First-principles data

## Hf2Bi (#129)
r2SCAN results
total magnetic moment per atom: 0.00 μB/atom

## Cu2MgSiSe4 (#121)
PBEsol results
total magnetic moment per atom: 0.00 μB/atom

## Ti13Ta4O4N15 (#164)
r2SCAN results
total magnetic moment per atom: 0.00 μB/atom

## AgHgVO4 (#62)
r2SCAN results
total magnetic moment per atom: 0.00 μB/atom

## LiCu2AsS4 (I-42m)
HSE06 results
total magnetic moment per atom: 0.00 μB/atom

## CuBS2 (I-42d)
r2SCAN results
total magnetic moment per atom: 0.00 μB/atom

## Zn4PS2Cl (#121)
r2SCAN results
total magnetic moment per atom: 0.00 μB/atom

## In4SnS4 (#205)
HSEsol results
total magnetic moment per atom: 0.00 μB/atom

## Li8Ge2TeSe7 (#31)
r2SCAN+rVV10 results
total magnetic moment per atom: 0.00 μB/atom

## CaY3CuAu3Si4 (#187)
r2SCAN results
total magnetic moment per atom: 0.00 μB/atom

## Na3LuY2(P2S6)3 (#1)
r2SCAN+rVV10 results
total magnetic moment per atom: 0.00 μB/atom

## Ni6Sc2O9 (#162)
HSE06 results
total magnetic moment per atom: 0.00 μB/atom